Computed values

Within harmonic transition-state theory on r²SCAN+rVV10//rev-vdW-DF2, the reaction TiCpCl3* → TiCl3* + (Cp)* on Al-terminated γ-TiAl(110) precovered with 3.7 CH3CH(CH2)CH3 per nm² (A = 1.37 nm²) (remark: the same calculation in rev-vdW-DF2 missed its lab check on clean surfaces' barriers; the surface itself rearranges; the layer rearranges into a higher form than its reference, and a lower one may exist; may include a further rebuilding of the surface; no saddle, and the path may rise further; the slab's lower magnetic state isn't used; may be too fast, as any rise to the separated fragments isn't counted) is found to have a base-10 logarithm of the forward reaction rate constant in s⁻¹ at 200 °C of -5.5, a base-10 logarithm of the forward reaction rate constant in s⁻¹ at 300 °C of -2.5, a base-10 logarithm of the forward reaction rate constant in s⁻¹ at 400 °C of -0.3 and a log10 of the reactive sticking probability at 300 °C, assuming no blocking by the layer of -15.3.
the elementary step SiH2F* → SiHF* + H* on the Si-terminated ZrSi2(021) surface, axes c < a < b was studied in harmonic transition-state theory on r²SCAN+rVV10//rev-vdW-DF2 (remark: the same calculation in rev-vdW-DF2 missed its lab check on barriers), where its base-10 logarithm of the forward reaction rate constant in s⁻¹ at 200 °C equals 7.7, its base-10 logarithm of the forward reaction rate constant in s⁻¹ at 300 °C equals 8.6, its base-10 logarithm of the forward reaction rate constant in s⁻¹ at 400 °C equals 9.2 and its log₁₀(k_−1/s⁻¹), reverse step, per site with θ = 1 for each reacting adsorbate, T = 300 °C equals 5.0.
the loss of one F atom from adsorbed IrF4 to the Ir(100) surface, leaving IrF3* and F* was studied in harmonic transition-state theory on r²SCAN+rVV10//rev-vdW-DF2 (remark: the same calculation in rev-vdW-DF2 missed its lab check on barriers), where its base-10 logarithm of the forward reaction rate constant in s⁻¹ at 200 °C equals 8.9, its base-10 logarithm of the forward reaction rate constant in s⁻¹ at 300 °C equals 9.7, its base-10 logarithm of the forward reaction rate constant in s⁻¹ at 400 °C equals 10.2 and its log₁₀(k_−1/s⁻¹), reverse step, per site with θ = 1 for each reacting adsorbate, T = 300 °C equals 3.0.
the reaction Ru(EtCp)2* → Ru(cyclo[C(CHCH3)CHCHCHCH])(EtCp)* + H* on Al-terminated RuAl(100) precovered with 6.2 CH3 per nm² (A = 1.61 nm²) was studied in harmonic transition-state theory on RPBE//rev-vdW-DF2 (remark: may be too fast, as any rise to the separated fragments isn't counted; the reactant is unbound in this method, so this means little), where its base-10 logarithm of the forward reaction rate constant in s⁻¹ at 200 °C equals -3.3, its base-10 logarithm of the forward reaction rate constant in s⁻¹ at 300 °C equals -0.4 and its base-10 logarithm of the forward reaction rate constant in s⁻¹ at 400 °C equals 1.6.
the dissociation of adsorbed SiCl3F into adsorbed SiCl2F and Cl on the Si/Ti-terminated Ti5Si3(0001) surface was studied in harmonic transition-state theory on rev-vdW-DF2 (remark: this method missed its lab check on barriers; the program warned about an electronic state; the barrier may be too low, as DFT didn't follow the whole path), where its base-10 logarithm of the forward reaction rate constant in s⁻¹ at 200 °C equals 12.3, its base-10 logarithm of the forward reaction rate constant in s⁻¹ at 300 °C equals 12.3, its base-10 logarithm of the forward reaction rate constant in s⁻¹ at 400 °C equals 12.3, its log₁₀(k_−1/s⁻¹), reverse step, per site with θ = 1 for each reacting adsorbate, T = 300 °C equals -4.9 and its log10 of the reactive sticking probability at 300 °C equals 0.0.
Within harmonic transition-state theory on rev-vdW-DF2, the Langmuir–Hinshelwood step MoBr4* + H* → MoBr3* + HBr* on the (110) surface of Mo precovered with 10.7 H per nm² (A = 1.12 nm²) (remark: this method missed its lab check on clean surfaces' barriers; it may split as it lands; the barrier may be too high, as the path starts above the reactants' lowest state; no saddle, and the path may rise further; may be too fast, as any rise to the separated fragments isn't counted) is found to have a log10 of the forward rate constant in s⁻¹ at 200 °C, per site at unit coverages of -19.9, a log10 of the forward rate constant in s⁻¹ at 300 °C, per site at unit coverages of -13.9 and a log10 of the forward rate constant in s⁻¹ at 400 °C, per site at unit coverages of -9.7.
the reaction SiH3* → SiH2* + H* on Si-terminated HfSi(210) (axes b < c < a) was studied in harmonic transition-state theory on RPBE//rev-vdW-DF2, where its base-10 logarithm of the forward reaction rate constant in s⁻¹ at 200 °C equals 11.0, its base-10 logarithm of the forward reaction rate constant in s⁻¹ at 300 °C equals 11.4, its base-10 logarithm of the forward reaction rate constant in s⁻¹ at 400 °C equals 11.6 and its log₁₀(k_−1/s⁻¹), reverse step, per site with θ = 1 for each reacting adsorbate, T = 300 °C equals 11.5.
the reaction Si2Cl6* → 2 SiCl3* on Ni-terminated δ-Ni2Si(100) (axes b < a < c) precovered with 1.9 PF3 per nm² (1.05 nm² cell) was studied in harmonic transition-state theory on rev-vdW-DF2 (remark: this method missed its lab check on clean surfaces' barriers; close to its periodic image, so may depend on the cell's size; only an estimate, as no saddle converged), where its base-10 logarithm of the forward reaction rate constant in s⁻¹ at 200 °C equals 6.7, its base-10 logarithm of the forward reaction rate constant in s⁻¹ at 300 °C equals 7.7, its base-10 logarithm of the forward reaction rate constant in s⁻¹ at 400 °C equals 8.4 and its log₁₀(k_−1/s⁻¹), reverse step, per site with θ = 1 for each reacting adsorbate, T = 300 °C equals -11.2.
the reaction IrF6* + H* → IrF5* + HF* on Si-terminated IrSi(011) (axes b < a < c) precovered with 10.2 H per nm² (A = 1.57 nm²) was studied in harmonic transition-state theory on RPBE//rev-vdW-DF2 (remark: the barrier may be too low, as DFT didn't follow the whole path; DFT didn't follow the whole path; may be too fast, as any rise to the separated fragments isn't counted; further bonds break past the saddle), where its log10 of the forward rate constant in s⁻¹ at 200 °C, per site at unit coverages equals -0.6, its log10 of the forward rate constant in s⁻¹ at 300 °C, per site at unit coverages equals 2.0 and its log10 of the forward rate constant in s⁻¹ at 400 °C, per site at unit coverages equals 3.8.
the reaction Si3H8* → SiH3SiH2* + SiH3* on Si-terminated MnP-type RhSi(011) (axes b < a < c) precovered with 4.4 CH2CHCH2 per nm² (A = 1.58 nm²) was studied in harmonic transition-state theory on r²SCAN+rVV10//rev-vdW-DF2 (remark: the same calculation in rev-vdW-DF2 missed its lab check on clean surfaces' barriers; no saddle, and the path may rise further), where its base-10 logarithm of the forward reaction rate constant in s⁻¹ at 200 °C equals -15.6, its base-10 logarithm of the forward reaction rate constant in s⁻¹ at 300 °C equals -10.4, its base-10 logarithm of the forward reaction rate constant in s⁻¹ at 400 °C equals -6.7 and its log10 of the reactive sticking probability at 300 °C, assuming no blocking by the layer equals -23.1.
Within harmonic transition-state theory on r²SCAN+rVV10//rev-vdW-DF2, CH3CH(CH3)OH* dissociation to CH3C(CH3)OH* and H* on the PhEt-covered Ru(0001) surface (1.3 PhEt/nm²) (1.59 nm² cell, PhEt: ethylbenzene) (remark: the same calculation in rev-vdW-DF2 missed its lab check on clean surfaces' barriers; may be too fast, as any rise to the separated fragments isn't counted) is found to have a base-10 logarithm of the forward reaction rate constant in s⁻¹ at 200 °C of 6.2, a base-10 logarithm of the forward reaction rate constant in s⁻¹ at 300 °C of 7.3 and a base-10 logarithm of the forward reaction rate constant in s⁻¹ at 400 °C of 8.0.
Within harmonic transition-state theory on rev-vdW-DF2, splitting of chemisorbed CH3N(CH2)CH2CH2N(CH3)CH3 into adsorbed CH3N(CH)CH2CH2N(CH3)CH3 and a hydrogen adatom on Al-terminated Ni2Al3(10-11) (remark: this method missed its lab check on barriers; the barrier may be too low, as DFT didn't follow the whole path) is found to have a base-10 logarithm of the forward reaction rate constant in s⁻¹ at 200 °C of 2.6, a base-10 logarithm of the forward reaction rate constant in s⁻¹ at 300 °C of 4.6, a base-10 logarithm of the forward reaction rate constant in s⁻¹ at 400 °C of 6.1 and a log₁₀(k_−1/s⁻¹), reverse step, per site with θ = 1 for each reacting adsorbate, T = 300 °C of 4.2.
Within harmonic transition-state theory on rev-vdW-DF2, Rh(CH2CHCH2)3* dissociation into Rh(CH2CHCH2)2* and CH2CHCH2* on I-precovered Rh(111) (3.8 I/nm²) (A = 1.57 nm²) (remark: this method missed its lab check on clean surfaces' barriers; only an estimate, as no saddle converged) is found to have a base-10 logarithm of the forward reaction rate constant in s⁻¹ at 200 °C of 11.1, a base-10 logarithm of the forward reaction rate constant in s⁻¹ at 300 °C of 11.4, a base-10 logarithm of the forward reaction rate constant in s⁻¹ at 400 °C of 11.6 and a log₁₀(k_−1/s⁻¹), reverse step, per site with θ = 1 for each reacting adsorbate, T = 300 °C of -5.2.
the reaction CH3C(CH3)NH* → CH3C(CH2)NH* + H* on Hf/N-terminated HfN(100) was studied in harmonic transition-state theory on optB88-vdW//rev-vdW-DF2 (remark: the same calculation in rev-vdW-DF2 missed its lab check on barriers; the barrier may be far too high, as the path may not begin at the reactant's lowest pose), where its base-10 logarithm of the forward reaction rate constant in s⁻¹ at 200 °C equals 3.7, its base-10 logarithm of the forward reaction rate constant in s⁻¹ at 300 °C equals 5.5, its base-10 logarithm of the forward reaction rate constant in s⁻¹ at 400 °C equals 6.8, its log₁₀(k_−1/s⁻¹), reverse step, per site with θ = 1 for each reacting adsorbate, T = 300 °C equals -0.3 and its log10 of the reactive sticking probability at 300 °C equals 0.0.
Within harmonic transition-state theory on RPBE//rev-vdW-DF2, the splitting of surface-bound SiCl3F into surface-bound SiCl3 and one fluorine adatom on the silicon/titanium-terminated (131) face of C54 TiSi2 (a-axis shortest, c-axis longest) (remark: the path may rise further; only an estimate, as no saddle converged; further bonds break past the saddle; the reactant is unbound in this method, so this means little) is found to have a base-10 logarithm of the forward reaction rate constant in s⁻¹ at 200 °C of 11.6, a base-10 logarithm of the forward reaction rate constant in s⁻¹ at 300 °C of 11.7 and a base-10 logarithm of the forward reaction rate constant in s⁻¹ at 400 °C of 11.8.
Within harmonic transition-state theory on r²SCAN+rVV10//rev-vdW-DF2, the reaction Ru(Me-amd)2(CO)2* → Ru(Me-amd)2(CO)* + CO* on Ru/Si-terminated CsCl-type RuSi(110) (Me-amd: N,N'-dimethylacetamidinate) (remark: the same calculation in rev-vdW-DF2 missed its lab check on barriers; the barrier may be too low, as DFT didn't follow the whole path) is found to have a base-10 logarithm of the forward reaction rate constant in s⁻¹ at 200 °C of 12.5, a base-10 logarithm of the forward reaction rate constant in s⁻¹ at 300 °C of 12.5, a base-10 logarithm of the forward reaction rate constant in s⁻¹ at 400 °C of 12.5, a log₁₀(k_−1/s⁻¹), reverse step, per site with θ = 1 for each reacting adsorbate, T = 300 °C of -9.0 and a log10 of the reactive sticking probability at 300 °C of 0.0.